Relaxed structures from a DFT study of Ni on Ga's site at the P core of the Lomer edge dislocation in GaP (F-43m)

They can include metastable forms and reference structures, such as a clean host or a free molecule. Learned potentials proposed many of the starting structures, and made any amorphous part.

The defect in the dipole's cell (Ga279NiP280, net moment 3 μB), relaxed in r2SCAN:
560
Lattice="19.1433 -19.3605 -1.9294 19.1434 19.3605 1.9258 0 0 15.4207" pbc="T T T"
Ga 19.165 -17.302 -0.001
P 17.36 -15.869 -0.003
P 21.181 -15.921 -0.002
Ga 19.653 -11.774 -0.002
Ga 23.492 -11.807 -0.002
Ga 15.905 -11.672 0
Ga 12.129 -11.536 0.021
P 25.491 -10.458 -0.002
P 21.591 -10.39 -0.002
P 10.208 -10.258 0.001
P 14.063 -10.278 0.007
P 17.818 -10.338 -0.001
Ga 8.294 -6.415 0.001
Ga 12.12 -6.415 0
Ga 15.87 -6.313 0
Ga 19.593 -6.222 -0.002
Ga 23.451 -6.208 -0.002
Ga 27.38 -6.125 -0.002
Ga 31.322 -6.125 -0.003
P 10.207 -5.161 -0.001
P 6.459 -5.024 0
P 13.955 -5.024 -0.001
P 17.656 -4.844 -0.002
P 21.469 -4.828 -0.002
P 25.356 -4.769 -0.002
P 33.345 -4.769 -0.002
P 29.351 -4.654 -0.002
Ga 8.995 -1.191 -0.002
Ga 11.418 -1.191 -0.001
Ga 5.322 -0.792 0
Ga 15.091 -0.792 -0.002
Ga 1.467 -0.715 0
Ga 18.947 -0.715 -0.002
Ga 22.834 -0.669 -0.002
Ga 35.868 -0.668 -0.003
Ga 26.789 -0.562 0.001
Ga 31.913 -0.562 0
P 18.786 -18.648 1.926
Ga 21.39 -14.554 1.925
Ga 17.57 -14.51 1.926
P 23.402 -13.204 1.925
P 19.534 -13.142 1.925
P 15.823 -12.993 1.926
Ga 10.207 -8.967 1.927
Ga 14.064 -8.975 1.926
Ga 17.823 -8.998 1.926
Ga 21.598 -8.999 1.925
Ga 25.485 -9.025 1.925
P 8.273 -7.706 1.927
P 12.141 -7.705 1.926
P 15.943 -7.63 1.926
P 19.689 -7.592 1.925
P 23.531 -7.613 1.925
P 27.418 -7.563 1.925
Ga 10.207 -3.882 1.927
Ga 6.575 -3.716 1.927
Ga 13.839 -3.716 1.926
Ga 17.466 -3.485 1.926
Ga 21.287 -3.452 1.926
Ga 25.227 -3.368 1.925
Ga 33.474 -3.368 1.925
Ga 29.351 -3.219 1.925
P 8.451 -2.429 1.927
P 11.962 -2.43 1.927
P 4.916 -2.13 1.928
P 15.498 -2.129 1.926
P 19.285 -2.067 1.926
P 23.145 -2.032 1.926
P 35.556 -2.032 1.925
P 27.154 -1.921 1.926
P 31.547 -1.92 1.926
Ga 7.858 1.83 1.927
Ga 12.556 1.83 1.927
Ga 3.883 2.012 1.928
Ga 16.531 2.012 1.926
Ga 20.394 2.059 1.926
Ga 24.186 2.121 1.926
Ga 34.517 2.122 1.924
Ga 27.728 2.615 1.932
Ga 30.977 2.616 1.931
P 10.207 2.983 1.927
P 5.988 3.328 1.927
P 14.426 3.328 1.927
P 18.377 3.439 1.926
P 22.2 3.491 1.925
P 25.764 3.779 1.928
P 32.94 3.78 1.926
Ga 8.268 7.415 1.927
Ga 12.147 7.414 1.927
Ga 16.066 7.553 1.927
Ga 19.905 7.586 1.927
Ga 23.653 7.688 1.927
Ga 27.431 7.822 1.949
P 10.207 8.881 1.927
P 14.067 8.902 1.927
P 17.967 8.97 1.927
P 21.741 9.022 1.926
P 25.497 9.081 1.935
Ga 23.688 13.047 1.927
Ga 19.964 13.138 1.926
Ga 16.107 13.153 1.927
P 18.089 14.533 1.926
P 21.901 14.516 1.926
P 29.353 4.198 2.001
Ga 12.127 -11.538 3.83
P 14.061 -10.279 3.844
P 31.185 6.502 3.85
Ga 19.165 -17.302 3.853
P 17.359 -15.869 3.854
P 21.181 -15.922 3.853
Ga 19.653 -11.774 3.852
Ga 23.492 -11.807 3.852
Ga 15.905 -11.671 3.852
P 25.491 -10.458 3.852
P 21.591 -10.39 3.852
P 10.207 -10.258 3.852
P 17.818 -10.338 3.853
Ga 8.294 -6.415 3.853
Ga 12.12 -6.415 3.852
Ga 15.87 -6.313 3.852
Ga 19.593 -6.222 3.853
Ga 23.452 -6.207 3.852
Ga 27.38 -6.125 3.852
Ga 31.322 -6.125 3.852
P 10.207 -5.161 3.854
P 6.459 -5.024 3.854
P 13.955 -5.024 3.854
P 17.656 -4.844 3.853
P 21.469 -4.828 3.853
P 25.356 -4.768 3.852
P 33.345 -4.769 3.852
P 29.351 -4.654 3.852
Ga 8.995 -1.191 3.855
Ga 11.418 -1.191 3.855
Ga 5.322 -0.792 3.855
Ga 15.091 -0.792 3.854
Ga 1.467 -0.715 3.855
Ga 18.947 -0.715 3.853
Ga 22.835 -0.667 3.853
Ga 35.867 -0.667 3.852
Ga 26.791 -0.561 3.852
Ga 31.91 -0.56 3.852
P 7.424 0.513 3.855
P 12.989 0.512 3.854
P 3.517 0.665 3.855
P 16.896 0.665 3.853
P 20.772 0.712 3.853
P 24.66 0.787 3.853
P 34.042 0.788 3.852
P 28.233 1.31 3.853
P 30.47 1.313 3.852
Ga 10.207 4.45 3.854
Ga 6.149 4.713 3.854
Ga 14.265 4.712 3.854
Ga 18.168 4.806 3.854
Ga 21.989 4.85 3.854
Ga 25.688 5.104 3.854
Ga 33.015 5.105 3.851
Ni 29.352 5.335 3.853
P 8.246 5.968 3.854
P 12.168 5.968 3.854
P 16.156 6.156 3.854
P 20.025 6.218 3.854
P 23.737 6.366 3.853
P 27.518 6.5 3.855
Ga 10.208 10.327 3.854
Ga 14.074 10.335 3.854
Ga 17.96 10.36 3.854
Ga 21.735 10.362 3.853
Ga 25.494 10.385 3.853
P 16.028 11.747 3.854
P 23.615 11.73 3.853
P 12.141 11.797 3.854
P 19.868 11.768 3.854
Ga 18.271 15.908 3.854
Ga 22.092 15.875 3.854
P 20.273 17.294 3.853
P 29.348 4.196 5.705
P 18.787 -18.649 5.781
Ga 21.395 -14.554 5.78
Ga 17.581 -14.508 5.78
P 23.405 -13.203 5.78
P 19.542 -13.141 5.781
P 15.836 -12.993 5.781
Ga 10.207 -8.967 5.778
Ga 14.059 -8.98 5.774
Ga 17.823 -8.998 5.78
Ga 21.598 -8.999 5.78
Ga 25.485 -9.025 5.78
P 8.274 -7.706 5.78
P 12.14 -7.706 5.779
P 15.94 -7.635 5.776
P 19.689 -7.592 5.78
P 23.53 -7.613 5.78
P 27.418 -7.563 5.78
Ga 10.207 -3.882 5.781
Ga 6.576 -3.717 5.782
Ga 13.838 -3.716 5.781
Ga 17.465 -3.486 5.78
Ga 21.287 -3.452 5.78
Ga 25.227 -3.368 5.78
Ga 33.474 -3.368 5.779
Ga 29.351 -3.219 5.78
P 8.451 -2.429 5.783
P 11.963 -2.43 5.783
P 4.916 -2.13 5.783
P 15.497 -2.129 5.781
P 19.284 -2.067 5.781
P 23.145 -2.032 5.78
P 35.556 -2.032 5.779
P 27.154 -1.921 5.779
P 31.547 -1.921 5.779
Ga 7.858 1.83 5.782
Ga 12.556 1.83 5.782
Ga 3.883 2.011 5.783
Ga 16.531 2.012 5.781
Ga 20.393 2.058 5.781
Ga 24.185 2.121 5.781
Ga 34.516 2.122 5.779
Ga 27.726 2.612 5.774
Ga 30.975 2.617 5.773
P 10.207 2.983 5.782
P 5.988 3.328 5.782
P 14.426 3.328 5.782
P 18.377 3.439 5.782
P 22.199 3.491 5.782
P 25.763 3.778 5.779
P 32.939 3.78 5.777
Ga 8.268 7.415 5.782
Ga 12.147 7.414 5.782
Ga 16.066 7.553 5.781
Ga 19.905 7.586 5.781
Ga 23.653 7.688 5.779
Ga 27.43 7.823 5.758
P 10.207 8.881 5.782
P 14.067 8.902 5.782
P 17.967 8.969 5.781
P 21.741 9.022 5.78
P 25.495 9.082 5.772
Ga 23.688 13.047 5.78
Ga 19.964 13.138 5.781
Ga 16.107 13.153 5.782
P 18.089 14.533 5.781
P 21.901 14.516 5.781
Ga 19.168 -17.302 7.708
P 17.365 -15.868 7.708
P 21.184 -15.921 7.708
Ga 19.657 -11.773 7.708
Ga 23.493 -11.806 7.708
Ga 15.909 -11.67 7.708
Ga 12.144 -11.51 7.706
P 25.492 -10.458 7.708
P 21.594 -10.389 7.708
P 10.207 -10.254 7.708
P 14.075 -10.263 7.707
P 17.821 -10.337 7.709
Ga 8.294 -6.416 7.708
Ga 12.12 -6.416 7.708
Ga 15.869 -6.317 7.705
Ga 19.593 -6.223 7.708
Ga 23.451 -6.208 7.707
Ga 27.38 -6.125 7.707
Ga 31.322 -6.125 7.707
P 10.207 -5.162 7.709
P 6.459 -5.026 7.709
P 13.955 -5.026 7.708
P 17.655 -4.846 7.706
P 21.469 -4.828 7.708
P 25.356 -4.769 7.707
P 33.345 -4.769 7.707
P 29.351 -4.654 7.707
Ga 8.996 -1.191 7.711
Ga 11.418 -1.191 7.71
Ga 5.323 -0.792 7.71
Ga 15.09 -0.792 7.709
Ga 1.468 -0.716 7.71
Ga 18.946 -0.716 7.708
Ga 22.833 -0.669 7.708
Ga 35.868 -0.669 7.707
Ga 26.788 -0.563 7.705
Ga 31.913 -0.562 7.704
P 7.425 0.513 7.71
P 12.989 0.513 7.709
P 3.518 0.664 7.71
P 16.895 0.665 7.709
P 20.771 0.711 7.709
P 24.658 0.786 7.709
P 34.044 0.787 7.707
P 28.232 1.312 7.7
P 30.471 1.314 7.699
Ga 10.207 4.45 7.709
Ga 6.151 4.713 7.71
Ga 14.263 4.712 7.709
Ga 18.163 4.806 7.709
Ga 21.977 4.852 7.709
Ga 25.662 5.096 7.707
Ga 33.04 5.097 7.705
Ga 29.35 5.348 7.688
P 8.247 5.968 7.71
P 12.167 5.968 7.709
P 16.152 6.157 7.709
P 20.016 6.219 7.709
P 23.722 6.366 7.709
P 27.424 6.57 7.705
P 31.276 6.57 7.704
Ga 10.208 10.327 7.709
Ga 14.074 10.335 7.709
Ga 17.96 10.36 7.709
Ga 21.735 10.362 7.708
Ga 25.498 10.381 7.701
P 16.028 11.747 7.709
P 23.617 11.726 7.704
P 12.141 11.797 7.709
P 19.869 11.768 7.708
Ga 18.271 15.908 7.709
Ga 22.092 15.874 7.708
P 20.273 17.294 7.708
P 18.788 -18.649 9.636
Ga 21.396 -14.554 9.636
Ga 17.583 -14.508 9.636
P 23.406 -13.203 9.635
P 19.543 -13.14 9.636
P 15.837 -12.993 9.636
Ga 10.207 -8.965 9.637
Ga 14.067 -8.97 9.636
Ga 17.825 -8.998 9.636
Ga 21.6 -8.999 9.635
Ga 25.485 -9.025 9.635
P 8.273 -7.705 9.637
P 12.141 -7.705 9.637
P 15.946 -7.628 9.636
P 19.691 -7.591 9.636
P 23.532 -7.612 9.635
P 27.418 -7.563 9.635
Ga 10.207 -3.883 9.637
Ga 6.576 -3.719 9.637
Ga 13.838 -3.718 9.636
Ga 17.463 -3.489 9.636
Ga 21.286 -3.453 9.635
Ga 25.226 -3.369 9.634
Ga 33.476 -3.369 9.634
Ga 29.351 -3.22 9.634
P 8.45 -2.431 9.637
P 11.963 -2.431 9.637
P 4.917 -2.131 9.638
P 15.497 -2.131 9.636
P 19.283 -2.069 9.636
P 23.144 -2.032 9.635
P 35.557 -2.032 9.634
P 27.154 -1.921 9.633
P 31.547 -1.921 9.632
Ga 7.859 1.831 9.637
Ga 12.556 1.831 9.637
Ga 3.885 2.011 9.638
Ga 16.53 2.011 9.636
Ga 20.39 2.058 9.636
Ga 24.177 2.12 9.636
Ga 34.525 2.121 9.634
Ga 27.703 2.578 9.635
Ga 31 2.58 9.635
P 10.207 2.983 9.637
P 5.989 3.329 9.637
P 14.425 3.328 9.637
P 18.374 3.439 9.636
P 22.193 3.491 9.636
P 25.758 3.773 9.635
P 32.944 3.775 9.634
P 29.351 4.125 9.633
Ga 8.269 7.415 9.637
Ga 12.146 7.415 9.637
Ga 16.065 7.554 9.637
Ga 19.902 7.587 9.636
Ga 23.649 7.69 9.636
Ga 27.414 7.851 9.633
P 10.207 8.881 9.637
P 14.066 8.903 9.637
P 17.964 8.971 9.637
P 21.737 9.023 9.636
P 25.482 9.097 9.635
Ga 23.689 13.044 9.633
Ga 19.964 13.137 9.636
Ga 16.107 13.152 9.636
P 18.089 14.533 9.636
P 21.902 14.514 9.635
Ga 19.169 -17.303 11.563
P 17.365 -15.868 11.563
P 21.184 -15.921 11.563
Ga 19.657 -11.773 11.564
Ga 23.493 -11.806 11.563
Ga 15.909 -11.67 11.564
Ga 12.144 -11.509 11.567
P 25.492 -10.458 11.563
P 21.594 -10.389 11.563
P 10.207 -10.254 11.566
P 14.075 -10.263 11.565
P 17.821 -10.337 11.564
Ga 8.294 -6.416 11.566
Ga 12.12 -6.416 11.566
Ga 15.869 -6.316 11.567
Ga 19.593 -6.223 11.564
Ga 23.452 -6.207 11.563
Ga 27.38 -6.125 11.563
Ga 31.322 -6.125 11.563
P 10.207 -5.162 11.565
P 6.459 -5.026 11.566
P 13.955 -5.026 11.565
P 17.655 -4.845 11.565
P 21.469 -4.828 11.564
P 25.357 -4.767 11.563
P 33.345 -4.767 11.563
P 29.351 -4.654 11.563
Ga 8.996 -1.191 11.564
Ga 11.418 -1.191 11.564
Ga 5.323 -0.792 11.565
Ga 15.09 -0.792 11.563
Ga 1.468 -0.717 11.565
Ga 18.946 -0.717 11.563
Ga 22.832 -0.669 11.563
Ga 35.869 -0.669 11.562
Ga 26.784 -0.572 11.563
Ga 31.917 -0.572 11.562
P 7.425 0.513 11.565
P 12.989 0.513 11.564
P 3.519 0.664 11.565
P 16.895 0.664 11.563
P 20.77 0.711 11.563
P 24.657 0.786 11.564
P 34.044 0.787 11.562
P 28.231 1.297 11.563
P 30.472 1.3 11.563
Ga 10.207 4.45 11.565
Ga 6.151 4.713 11.565
Ga 14.263 4.712 11.564
Ga 18.162 4.806 11.564
Ga 21.976 4.852 11.564
Ga 25.66 5.093 11.564
Ga 33.043 5.094 11.562
Ga 29.351 5.37 11.563
P 8.247 5.968 11.565
P 12.167 5.968 11.565
P 16.152 6.157 11.564
P 20.015 6.22 11.564
P 23.722 6.366 11.564
P 27.418 6.573 11.563
P 31.283 6.573 11.562
Ga 10.207 10.327 11.565
Ga 14.073 10.335 11.565
Ga 17.959 10.361 11.564
Ga 21.733 10.362 11.564
Ga 25.49 10.39 11.563
P 16.027 11.748 11.565
P 23.611 11.732 11.564
P 12.14 11.797 11.565
P 19.867 11.769 11.564
Ga 18.271 15.908 11.564
Ga 22.094 15.872 11.564
P 20.275 17.292 11.564
P 18.787 -18.648 13.491
Ga 21.396 -14.554 13.491
Ga 17.582 -14.508 13.491
P 23.406 -13.203 13.491
P 19.542 -13.141 13.491
P 15.837 -12.993 13.491
Ga 10.207 -8.967 13.495
Ga 14.06 -8.979 13.498
Ga 17.823 -8.999 13.492
Ga 21.598 -8.999 13.491
Ga 25.485 -9.025 13.491
P 8.274 -7.706 13.495
P 12.14 -7.706 13.494
P 15.941 -7.634 13.496
P 19.689 -7.592 13.491
P 23.531 -7.612 13.491
P 27.418 -7.563 13.491
Ga 10.207 -3.882 13.493
Ga 6.576 -3.717 13.493
Ga 13.838 -3.716 13.492
Ga 17.465 -3.486 13.491
Ga 21.287 -3.452 13.491
Ga 25.226 -3.368 13.492
Ga 33.475 -3.368 13.492
Ga 29.351 -3.22 13.491
P 8.451 -2.43 13.491
P 11.963 -2.43 13.491
P 4.917 -2.13 13.493
P 15.497 -2.129 13.491
P 19.284 -2.067 13.491
P 23.145 -2.032 13.491
P 35.556 -2.032 13.49
P 27.154 -1.921 13.494
P 31.547 -1.921 13.493
Ga 7.859 1.83 13.492
Ga 12.556 1.83 13.492
Ga 3.885 2.011 13.493
Ga 16.53 2.011 13.491
Ga 20.39 2.058 13.491
Ga 24.177 2.12 13.491
Ga 34.525 2.121 13.49
Ga 27.703 2.577 13.491
Ga 31.001 2.58 13.491
P 10.207 2.983 13.492
P 5.989 3.328 13.492
P 14.425 3.328 13.492
P 18.374 3.439 13.492
P 22.194 3.491 13.491
P 25.759 3.773 13.492
P 32.945 3.775 13.49
P 29.351 4.125 13.492
Ga 8.269 7.415 13.492
Ga 12.146 7.415 13.492
Ga 16.065 7.553 13.492
Ga 19.902 7.587 13.492
Ga 23.649 7.69 13.492
Ga 27.414 7.851 13.494
P 10.207 8.881 13.492
P 14.066 8.903 13.492
P 17.965 8.97 13.492
P 21.737 9.023 13.491
P 25.483 9.097 13.492
Ga 23.689 13.044 13.494
Ga 19.964 13.137 13.492
Ga 16.106 13.153 13.492
P 18.089 14.533 13.492
P 21.902 14.514 13.493
P 7.424 0.513 15.42
P 12.99 0.513 15.419
P 3.518 0.665 15.421
P 16.896 0.665 15.419
P 20.772 0.712 15.419
P 24.658 0.786 15.419
P 34.044 0.787 15.417
P 28.232 1.313 15.427
P 30.471 1.315 15.427
Ga 10.207 4.45 15.42
Ga 6.151 4.713 15.42
Ga 14.264 4.712 15.42
Ga 18.163 4.806 15.419
Ga 21.978 4.852 15.419
Ga 25.663 5.096 15.42
Ga 33.041 5.097 15.419
Ga 29.352 5.349 15.438
P 8.247 5.968 15.42
P 12.167 5.968 15.42
P 16.152 6.156 15.42
P 20.016 6.219 15.419
P 23.723 6.366 15.418
P 27.426 6.57 15.422
P 31.277 6.57 15.42
Ga 10.208 10.327 15.42
Ga 14.074 10.335 15.42
Ga 17.96 10.361 15.42
Ga 21.735 10.362 15.42
Ga 25.499 10.38 15.426
P 16.027 11.748 15.42
P 23.618 11.726 15.423
P 12.141 11.797 15.42
P 19.869 11.768 15.42
Ga 18.271 15.908 15.42
Ga 22.092 15.875 15.42
P 20.273 17.294 15.419
